| compound | system | theory | remark | initial-state O 1s binding energy relative to the average for oxygen in the defect-free film [eV] | initial-state ΔBE(O 1s) vs. the same atom without the defect [eV] |
|---|---|---|---|---|---|
| InGaZnO₄ in a low-density amorphous state at 4.75 g/cm³ | O atom (bonded to 1 In, 1 Ga and 1 Zn; 2.68 Å from the defect) at an O vacancy (charge +2; the missing O was bonded to 1 In and 2 Ga; nearest metals In at 2.0 Å, Ga at 2.7 Å, Ga at 3.0 Å, Ga at 3.2 Å and Ga at 3.7 Å) | r²SCAN | not checked against measurements; a learned potential made the glass; includes a lasting rearrangement of the glass; without the cell's charged background, about 0.2 eV higher per unit of positive charge; with the core hole its sign may differ | -0.30 | -0.06 |